monoclinic ZrO2 (P21/c), Si on Zr's site next to Sr on Zr's site, charge -1, spin 1/2, about C1 symmetry, nucleus: O with 1 Si at 1.69 Å, 1 Zr at 2.18 Å and 1 Sr at 2.56 Å, 2.11 Å from the atom with the most spin | DFT-HSE06 (remark: this charge is never the stable one) | ¹⁷O A_iso: -85.1 MHz | axial component of the ¹⁷O hyperfine tensor, (A∥ − A_iso)/2: -50.1 MHz | ¹⁷O CQ: 5.54 MHz | electric field gradient asymmetry parameter: 0.16 | ∫(ρ↑ − ρ↓) dV over the atom's Voronoi cell: 0.297 electrons | l = 0 projected spin population in the atom's PAW sphere: 0.012 electrons